crystal & symmetry & theory & result \\
\hline
BaInF5 & Pmc21 & r2SCAN & nearest-neighbour bond length d(In–F) 2.04 Å; nearest-neighbour bond length d(Ba–F) 2.63 Å \\
Ba9Ca3Mo4N16 & P21 & r2SCAN & nearest-neighbour bond length d(Mo–N) 1.85 Å; nearest-neighbour bond length d(Ca–N) 2.40 Å; nearest-neighbour bond length d(Ba–N) 2.59 Å \\
Fr5HI4 & I4 & r²SCAN+rVV10 & nearest-neighbour bond length d(Fr–H) 3.19 Å; nearest-neighbour bond length d(Fr–I) 3.80 Å \\
CsFeScTe3 & P21/m & r²SCAN+rVV10 & nearest-neighbour bond length d(Fe–Te) 2.63 Å; nearest-neighbour bond length d(Sc–Te) 2.87 Å; nearest-neighbour bond length d(Cs–Te) 3.75 Å \\